First-principles data

Compound	Space group	Case	Theory	Remark	Result
A-lanthanum(III) oxide	-	carbon at the oxygen position, total spin moment of 0 μB in the +6 charge state and 1 μB in the +5 charge state, with a metastable structure in the +5 charge state	r²SCAN	it has rearranged away from the named sites; one charge is never the lowest (negative U); an unsure charge correction	mass-weighted displacement ΔQ between charge states +6 and +5 6.26 amu^½ Å; largest atomic displacement between the +6 and +5 charge states 0.67 angstrom
sinoite (disilicon dinitride oxide)	-	iron at the silicon position, M_tot = 4 μ_B at q = 0, M_tot = 5 μ_B at q = -1	DD-r2SCAN	such values missed their lab check	vertical emission energy for radiative electron capture at charge state 0 5.30 eV; vertical photoionisation energy for electron release from charge state -1 7.20 eV; photon energy of vertical emission on hole capture at charge -1, if radiative 0.84 eV; vertical optical ionization energy, hole to the valence band, initial charge state 0 2.75 eV
monoclinic HfO2	P21/c	Lu on Hf's site next to interstitial Cu, charge +1, spin 1/2, about C1 symmetry, nucleus: Cu with 4 O at 1.90 to 1.92 Å and 2 Hf at 2.55 Å, part of the defect and with the most spin	PBEsol on HSE06 geometries	-	net unpaired spin inside the atomic Voronoi polyhedron 0.506 electrons
the reaction Cu(P(CH3)3)(acac)* → Cu(P(CH3)3)* + acac* on Al-terminated θ-CuAl2(001) precovered with 15.9 Al per nm²	-	1.83 nm² cell, acac: acetylacetonate	harmonic transition-state theory on RPBE//rev-vdW-DF2	an adsorbed state may be short-lived; the saddle has no imaginary mode on a rigid slab; may be too fast, as any rise to the separated fragments isn't counted	decadic logarithm of the forward rate coefficient in s⁻¹ at 200 °C 13.0; decadic logarithm of the forward rate coefficient in s⁻¹ at 300 °C 13.1; decadic logarithm of the forward rate coefficient in s⁻¹ at 400 °C 13.1
amorphous In-Zn oxide (In:Zn = 1:3)	-	O atom (bonded to 3 In; 3.86 Å from the defect) at interstitial H (charge +1; as a hydroxyl; nearest metals Zn at 2.4 Å, Zn at 2.5 Å, Zn at 2.7 Å, In at 2.8 Å and Zn at 3.0 Å)	r²SCAN	not checked against measurements; a learned potential made the glass; without the cell's charged background, about 0.2 eV higher per unit of positive charge; with the core hole its sign may differ	initial-state chemical shift of the O 1s binding energy from its mean in the defect-free film -0.02 eV; initial-state O 1s core-level binding energy shift relative to the same atom in the defect-free structure 0.29 eV
GaAs (F-43m) with Sn replacing 3.12% of the As atoms (6.9×10²⁰ cm⁻³)	-	non-SOC calculation, ordered array of neutral impurities, host at its undoped r2SCAN lattice constants	r²SCAN	not checked against measurements	host-core-aligned shift of the valence band maximum (VBM) with doping 0.220 eV; band-unfolding weight of the VBM state 82 %; Sn contribution to the valence band maximum 12 %; ΔE_CBM (doped minus undoped, host cores aligned) 0.068 eV; remaining spectral weight at the bottom of the conduction band 90 %; CBM weight on Sn 0.4 %
an O vacancy near the interface of amorphous HfO2 on amorphous SiO2 (model 2)	-	1.2 Å into the amorphous SiO2 from interface 1, total charge 0, reaction: Si-Si + H2 → Si-H + H-Si	r2SCAN + transition-state theory with a kT/h prefactor	one path at one site in one model; an end point may not be fully relaxed; may include a change elsewhere in the stack; not checked against measurements	decadic logarithm of the forward rate constant in 1/s, corrected for zero-point energy, at 125 °C -18.9; decadic logarithm of the forward rate constant in 1/s, corrected for zero-point energy, at 400 °C -5.7
amorphous InGaZnO4 of low density (4.75 g/cm³)	-	O atom (neighbours Ga at 1.89 Å (which has 4 O), Zn at 2.00 Å (2 O), Zn at 2.13 Å (4 O), In at 2.21 Å (5 O); 2.5 Å from the defect) at an O vacancy (charge 0; the missing O was bonded to 2 In and 1 Zn; nearest metals Zn at 1.6 Å, In at 1.9 Å, In at 2.5 Å, Ga at 3.0 Å and Ga at 3.5 Å), 1 eV broadening, energy scale calibrated to ZnO's measured peak	r2SCAN with half a core hole	such values missed their lab check; a learned potential made the glass	onset energy of the oxygen K-edge NEXAFS spectrum at the 0.25 Mb level 531.32 eV; centre of gravity of the oxygen K-edge X-ray absorption spectrum over 528–548 eV 538.70 eV; O K-edge XAS peak position (1st of 2 peaks) 535.2 eV; O K-edge XAS peak position (peak 2 of 2) 538.3 eV